Calculated properties

Al1 Ga3 In1 Sb5 in Cm, No. 8 (under uniaxial strain of +1.5% in the [1-100] direction) was studied in PBEsol, where its strain energy equals 1.407 meV per atom and its tension-positive uniaxial stress equals 1.035 GPa.

Nb3W5 in Im-3m (-2.4% biaxial strain in the (001) plane) was studied in PET-OMat-S (machine-learned potential), where its strain energy equals 25.84 meV per atom and its average in-plane normal stress (+ tensile, − compressive) equals -10.66 GPa.

Within SevenNet-0 (machine-learned potential), Cr1 Rh2 Te4 in C2/m, No. 12 (biaxially strained by -3% in the (100) plane) is found to have a strain energy of 9.648 meV per atom and an average in-plane normal stress (+ tensile, − compressive) of -2.053 GPa.

Within r²SCAN+D3(BJ), C$_{14}$H$_4$S$_{12}$ in P-1, No. 2 (biaxially strained by -3% in the (001) plane) is found to have a strain energy of 2.483 meV per atom and an average in-plane normal stress (+ tensile, − compressive) of -0.947 GPa.

hafnon (HfSiO$_4$) (biaxially strained by -0.5% in the (001) plane) was studied in r2SCAN, where its strain energy equals 0.858 meV per atom and its average in-plane normal stress (+ tensile, − compressive) equals -2.229 GPa.

As6 B1 In5 in Pm, No. 6 (under biaxial strain of +2% in the (001) plane, other dimensions fixed) was studied in PBEsol, where its strain energy equals 7.730 meV per atom and its average in-plane normal stress (+ tensile, − compressive) equals 2.587 GPa.

Within PET-OMat-S (machine-learned potential), MgSiO3 in Pbca (+4.5% shear strain between [010] and [001]) is found to have a strain energy of 4.713 meV per atom and a shear component of the stress tensor of 3.112 GPa.

Within PBEsol, Be3 S4 Te2 Zn3 in P3m1, No. 156 (under biaxial strain of +1.5% in the (0001) plane, other dimensions fixed) is found to have a strain energy of 4.374 meV per atom and an average in-plane normal stress (+ tensile, − compressive) of 2.486 GPa.